Calculated properties

According to r2SCAN, Y<sub>5</sub>CN<sub>4</sub> (space group R-3m) has a ⟨V<sub>Bader</sub>⟩(Y) of 13.2 Å^3, a ⟨V<sub>Bader</sub>⟩(C) of 18.9 Å^3 and a ⟨V<sub>Bader</sub>⟩(N) of 16.4 Å^3. At the r2SCAN level, tI32-BaGe<sub>3</sub> shows a ⟨V<sub>Bader</sub>⟩(Ba) of 27.2 Å^3 and a ⟨V<sub>Bader</sub>⟩(Ge) of 23.8 Å^3. At the r2SCAN level, L12 Ni<sub>3</sub>Sn (space group Pm-3m) shows a ⟨V<sub>Bader</sub>⟩(Ni) of 11.8 Å^3 and a ⟨V<sub>Bader</sub>⟩(Sn) of 14.7 Å^3. According to r2SCAN, Ag<sub>6</sub>InAl<sub>2</sub> (space group C2/c) has a ⟨V<sub>Bader</sub>⟩(Ag) of 19.2 Å^3, a ⟨V<sub>Bader</sub>⟩(In) of 18.9 Å^3 and a ⟨V<sub>Bader</sub>⟩(Al) of 11.4 Å^3. According to r2SCAN, Cu<sub>6</sub>TiGeSe<sub>8</sub> (space group F-43m) has a ⟨V<sub>Bader</sub>⟩(Cu) of 14.7 Å^3, a ⟨V<sub>Bader</sub>⟩(Ti) of 11.5 Å^3, a ⟨V<sub>Bader</sub>⟩(Ge) of 16.9 Å^3 and a ⟨V<sub>Bader</sub>⟩(Se) of 28.0 Å^3. According to r2SCAN+rVV10, Ba<sub>4</sub>PdCu (space group P2/m) has a ⟨V<sub>Bader</sub>⟩(Ba) of 45.8 Å^3, a ⟨V<sub>Bader</sub>⟩(Pd) of 43.1 Å^3 and a ⟨V<sub>Bader</sub>⟩(Cu) of 42.1 Å^3. According to r2SCAN, Ba2MgAu (space group P4/mmm) has a ⟨V<sub>Bader</sub>⟩(Ba) of 31.5 Å^3, a ⟨V<sub>Bader</sub>⟩(Mg) of 44.0 Å^3 and a ⟨V<sub>Bader</sub>⟩(Au) of 38.8 Å^3. At the r2SCAN level, VIrPd<sub>2</sub> (space group Amm2) shows a ⟨V<sub>Bader</sub>⟩(V) of 9.3 Å^3, a ⟨V<sub>Bader</sub>⟩(Ir) of 17.3 Å^3 and a ⟨V<sub>Bader</sub>⟩(Pd) of 15.0 Å^3. According to r2SCAN+rVV10, Re<sub>3</sub>Te<sub>8</sub>Cl<sub>3</sub> (space group P2<sub>1</sub>2<sub>1</sub>2) has a ⟨V<sub>Bader</sub>⟩(Re) of 16.0 Å^3, a ⟨V<sub>Bader</sub>⟩(Te) of 33.0 Å^3 and a ⟨V<sub>Bader</sub>⟩(Cl) of 32.5 Å^3. At the r2SCAN level, Ba<sub>7</sub>Au<sub>4</sub>P (space group Cm) shows a ⟨V<sub>Bader</sub>⟩(Ba) of 34.6 Å^3, a ⟨V<sub>Bader</sub>⟩(Au) of 49.1 Å^3 and a ⟨V<sub>Bader</sub>⟩(P) of 44.1 Å^3. According to r2SCAN, La<sub>3</sub>Pd<sub>7</sub>P<sub>4</sub> (space group C2/m) has a ⟨V<sub>Bader</sub>⟩(La) of 20.0 Å^3, a ⟨V<sub>Bader</sub>⟩(Pd) of 18.0 Å^3 and a ⟨V<sub>Bader</sub>⟩(P) of 18.5 Å^3. At the r2SCAN+rVV10 level, La<sub>4</sub>B<sub>2</sub>CI<sub>5</sub> (space group C2/m) shows a ⟨V<sub>Bader</sub>⟩(La) of 23.7 Å^3, a ⟨V<sub>Bader</sub>⟩(B) of 12.9 Å^3, a ⟨V<sub>Bader</sub>⟩(C) of 16.7 Å^3 and a ⟨V<sub>Bader</sub>⟩(I) of 49.0 Å^3. According to r2SCAN, HfZrCoNi (space group F-43m) has a ⟨V<sub>Bader</sub>⟩(Hf) of 14.7 Å^3, a ⟨V<sub>Bader</sub>⟩(Zr) of 14.1 Å^3, a ⟨V<sub>Bader</sub>⟩(Co) of 18.0 Å^3 and a ⟨V<sub>Bader</sub>⟩(Ni) of 17.8 Å^3. According to r2SCAN, SrCa<sub>5</sub>Cd<sub>4</sub> (space group P4/mmm) has a ⟨V<sub>Bader</sub>⟩(Sr) of 34.6 Å^3, a ⟨V<sub>Bader</sub>⟩(Ca) of 18.9 Å^3 and a ⟨V<sub>Bader</sub>⟩(Cd) of 43.8 Å^3. At the r2SCAN+rVV10 level, Ag<sub>2</sub>SbTe<sub>2</sub> (space group P-1) shows a ⟨V<sub>Bader</sub>⟩(Ag) of 20.2 Å^3, a ⟨V<sub>Bader</sub>⟩(Sb) of 31.6 Å^3 and a ⟨V<sub>Bader</sub>⟩(Te) of 34.3 Å^3. At the r2SCAN+rVV10 level, Sr<sub>3</sub>As<sub>2</sub>O (space group Pbam) shows a ⟨V<sub>Bader</sub>⟩(Sr) of 19.1 Å^3, a ⟨V<sub>Bader</sub>⟩(As) of 35.5 Å^3 and a ⟨V<sub>Bader</sub>⟩(O) of 17.9 Å^3. According to r2SCAN+rVV10, Fr<sub>2</sub>PS<sub>5</sub> (space group P-1) has a ⟨V<sub>Bader</sub>⟩(Fr) of 42.7 Å^3, a ⟨V<sub>Bader</sub>⟩(P) of 10.4 Å^3 and a ⟨V<sub>Bader</sub>⟩(S) of 31.6 Å^3. According to r2SCAN, HfPd<sub>2</sub>Pt (space group Cmcm) has a ⟨V<sub>Bader</sub>⟩(Hf) of 12.1 Å^3, a ⟨V<sub>Bader</sub>⟩(Pd) of 16.2 Å^3 and a ⟨V<sub>Bader</sub>⟩(Pt) of 19.2 Å^3. According to r2SCAN, Nb<sub>2</sub>Cu<sub>2</sub>GeSi (space group P4mm) has a ⟨V<sub>Bader</sub>⟩(Nb) of 15.1 Å^3, a ⟨V<sub>Bader</sub>⟩(Cu) of 11.8 Å^3, a ⟨V<sub>Bader</sub>⟩(Ge) of 16.8 Å^3 and a ⟨V<sub>Bader</sub>⟩(Si) of 15.3 Å^3. According to r2SCAN, Sr2Pd6As3 (space group P-62m) has a ⟨V<sub>Bader</sub>⟩(Sr) of 17.6 Å^3, a ⟨V<sub>Bader</sub>⟩(Pd) of 19.7 Å^3 and a ⟨V<sub>Bader</sub>⟩(As) of 20.2 Å^3. According to r2SCAN+rVV10, KTlTeCl<sub>6</sub> (space group P-31c) has a ⟨V<sub>Bader</sub>⟩(K) of 21.9 Å^3, a ⟨V<sub>Bader</sub>⟩(Tl) of 32.9 Å^3, a ⟨V<sub>Bader</sub>⟩(Te) of 17.1 Å^3 and a ⟨V<sub>Bader</sub>⟩(Cl) of 34.7 Å^3. At the r2SCAN+rVV10 level, LiTl2YCl6 (space group P21/c) shows a ⟨V<sub>Bader</sub>⟩(Li) of 3.6 Å^3, a ⟨V<sub>Bader</sub>⟩(Tl) of 30.8 Å^3, a ⟨V<sub>Bader</sub>⟩(Y) of 13.6 Å^3 and a ⟨V<sub>Bader</sub>⟩(Cl) of 30.4 Å^3. At the r2SCAN+U level, Rb5UO5 (space group C2/m) shows a ⟨V<sub>Bader</sub>⟩(Rb) of 40.7 Å^3, a ⟨V<sub>Bader</sub>⟩(U) of 14.1 Å^3 and a ⟨V<sub>Bader</sub>⟩(O) of 17.9 Å^3. At the r2SCAN+rVV10 level, Ba<sub>3</sub>SnI<sub>8</sub> (space group C222) shows a ⟨V<sub>Bader</sub>⟩(Ba) of 29.5 Å^3, a ⟨V<sub>Bader</sub>⟩(Sn) of 25.6 Å^3 and a ⟨V<sub>Bader</sub>⟩(I) of 59.0 Å^3. At the r2SCAN level, Ca<sub>3</sub>Au<sub>3</sub>Si (space group C2/m) shows a ⟨V<sub>Bader</sub>⟩(Ca) of 14.5 Å^3, a ⟨V<sub>Bader</sub>⟩(Au) of 33.5 Å^3 and a ⟨V<sub>Bader</sub>⟩(Si) of 19.8 Å^3. At the r2SCAN level, Sr<sub>2</sub>Ag<sub>5</sub>Ga<sub>2</sub> (space group P4/mmm) shows a ⟨V<sub>Bader</sub>⟩(Sr) of 18.8 Å^3, a ⟨V<sub>Bader</sub>⟩(Ag) of 24.4 Å^3 and a ⟨V<sub>Bader</sub>⟩(Ga) of 20.3 Å^3. At the r2SCAN level, La<sub>2</sub>Ir<sub>4</sub>SnSb<sub>3</sub> (space group P-4m2) shows a ⟨V<sub>Bader</sub>⟩(La) of 21.8 Å^3, a ⟨V<sub>Bader</sub>⟩(Ir) of 23.7 Å^3, a ⟨V<sub>Bader</sub>⟩(Sn) of 18.2 Å^3 and a ⟨V<sub>Bader</sub>⟩(Sb) of 20.2 Å^3. According to r2SCAN+U, Sr3CoRu2O9 (space group P-3m1) has a ⟨V<sub>Bader</sub>⟩(Sr) of 15.8 Å^3, a ⟨V<sub>Bader</sub>⟩(Co) of 8.1 Å^3, a ⟨V<sub>Bader</sub>⟩(Ru) of 9.4 Å^3 and a ⟨V<sub>Bader</sub>⟩(O) of 12.1 Å^3. According to r2SCAN, barium hydroxybromide (Ba(OH)Br) (space group P6<sub>3</sub>mc) has a ⟨V<sub>Bader</sub>⟩(Ba) of 27.1 Å^3, a ⟨V<sub>Bader</sub>⟩(O) of 19.9 Å^3, a ⟨V<sub>Bader</sub>⟩(H) of 3.4 Å^3 and a ⟨V<sub>Bader</sub>⟩(Br) of 43.2 Å^3. According to r2SCAN, TiMnCoPt (space group F-43m) has a ⟨V<sub>Bader</sub>⟩(Ti) of 9.3 Å^3, a ⟨V<sub>Bader</sub>⟩(Mn) of 11.0 Å^3, a ⟨V<sub>Bader</sub>⟩(Co) of 14.0 Å^3 and a ⟨V<sub>Bader</sub>⟩(Pt) of 22.4 Å^3. At the r2SCAN level, Ba3Lu2MoO9 (space group P-3m1) shows a ⟨V<sub>Bader</sub>⟩(Ba) of 23.0 Å^3, a ⟨V<sub>Bader</sub>⟩(Lu) of 11.4 Å^3, a ⟨V<sub>Bader</sub>⟩(Mo) of 8.4 Å^3 and a ⟨V<sub>Bader</sub>⟩(O) of 13.8 Å^3. At the r2SCAN level, Sc<sub>3</sub>Ir<sub>4</sub>Ga (space group Pmmm) shows a ⟨V<sub>Bader</sub>⟩(Sc) of 9.2 Å^3, a ⟨V<sub>Bader</sub>⟩(Ir) of 21.9 Å^3 and a ⟨V<sub>Bader</sub>⟩(Ga) of 11.4 Å^3.